PBEsol gives a (100) surface slab of nickel germanide (NiGe) (thickness: approx. 8 Å) an average DOS within approximately ±0.2 eV of the Fermi level of 0.561 states/eV per atom.

PBE predicts that a (100) surface slab of Mo₃Ti₂ (≈13-Å-thick layer, film plane {211} in the underlying cubic frame, outermost Ti exchanged for Nb) (remark: doubtful) has an average DOS within approximately ±0.2 eV of the Fermi level of 0.836 states/eV per atom.

PBE gives a (110) surface slab of Li₃Mg₂ (thickness: approx. 9 Å) an average DOS within approximately ±0.2 eV of the Fermi level of 0.553 states/eV per atom.

vdW-DF-cx predicts that the (1 1 0) B1 tantalum carbide surface (9.5 Å thick layer) has an average DOS within approximately ±0.2 eV of the Fermi level of 0.366 states/eV per atom.

PBEsol predicts that the (1 1 0) CsCl-type nickel monoaluminide surface (12.3 Å thick layer) has an average DOS within approximately ±0.2 eV of the Fermi level of 0.494 states/eV per atom.

r2SCAN+rVV10 predicts that the (1 0 0) surface plane of titanium monosilicide (TiSi) (Cmmm) (3.6 Å thick layer) (remark: doubtful) has an average DOS within approximately ±0.2 eV of the Fermi level of 0.731 states/eV per atom.

PBEsol gives the (112̄0) WC-type molybdenum monocarbide surface (5.8 Å thick layer) an average DOS within approximately ±0.2 eV of the Fermi level of 0.559 states/eV per atom.

PBEsol gives the (100) surface of ZrPtSi2 (Pmn21) (6.1 Å film) an average DOS within approximately ±0.2 eV of the Fermi level of 0.504 states/eV per atom.

PBE predicts that the (11-20) surface of ZrWN2 (P-6m2) (7.3 Å film) has an average DOS within approximately ±0.2 eV of the Fermi level of 0.315 states/eV per atom.

LDA gives a (001) surface slab of indium (In) (thickness ≈ 11 Å, Cu substituted for the outermost In) (remark: doubtful: the k-mesh, or the interpolation on it, may be too coarse) an average DOS within approximately ±0.2 eV of the Fermi level of 0.416 states/eV per atom.

PBEsol predicts that SnPtSe4 (P2/m) (remark: doubtful) has an average DOS within approximately ±0.2 eV of the Fermi level of 0.102 states/eV per atom.

LDA gives the (111) surface of NiSi2 (Fm-3m) (15.7 Å film) an average DOS within approximately ±0.2 eV of the Fermi level of 0.334 states/eV per atom.

PBE predicts that the (0 0 1) Si₆Ta₂W surface (C222) (19.6 Å thick layer) has an average DOS within approximately ±0.2 eV of the Fermi level of 0.491 states/eV per atom.

LDA predicts that Cu₂Pt (P3̄m1) has an average DOS within approximately ±0.2 eV of the Fermi level of 0.374 states/eV per atom and an average band velocity magnitude at E_F of 8.006 10⁵ m/s.

PBEsol predicts that the (1 0 0) ordered Zr₀.₆Ti₀.₄N surface (C2/m) (3.5 Å thick layer) has an average DOS within approximately ±0.2 eV of the Fermi level of 0.656 states/eV per atom.

revPBE predicts that the (1 0 0) AuCuSn₂ surface (Pnnm) (10.5 Å thick layer) (remark: doubtful) has an average DOS within approximately ±0.2 eV of the Fermi level of 0.413 states/eV per atom.

SCC-DFTB (tight binding) gives the (1 0 0) surface plane of silver (Ag) (C2/m) (10.3 Å thick layer) an average DOS within approximately ±0.2 eV of the Fermi level of 0.330 states/eV per atom.

optB88-vdW predicts that a (100) surface slab of GeNiPdSi (about 8 Å thick, orientation given in the ordered crystal's axes, with platinum in place of the outermost germanium) has an average DOS within approximately ±0.2 eV of the Fermi level of 0.542 states/eV per atom.

PBEsol gives the (1 0 0) CMoV surface (I4̄m2) (8.3 Å thick layer) an average DOS within approximately ±0.2 eV of the Fermi level of 0.914 states/eV per atom.

PBE gives ordered Hf₀.₅Ti₀.₅Si (Pmn2₁) an average DOS within approximately ±0.2 eV of the Fermi level of 0.267 states/eV per atom.

optB88-vdW gives the (0 0 1) surface plane of maslovite (BiPtTe) (10.1 Å thick layer) an average DOS within approximately ±0.2 eV of the Fermi level of 0.415 states/eV per atom.

PBE gives the (1 0 0) TaTi surface (Cmmm) (6.5 Å thick layer) an average DOS within approximately ±0.2 eV of the Fermi level of 1.358 states/eV per atom.

PW91 predicts that the (001) surface of MoGe2 (Pnma) (12.8 Å film) has an average DOS within approximately ±0.2 eV of the Fermi level of 0.371 states/eV per atom.

PBE+D3(BJ) gives the (3 1 1) CdLi surface (Fd3̄m) (7.8 Å thick layer) an average DOS within approximately ±0.2 eV of the Fermi level of 0.366 states/eV per atom.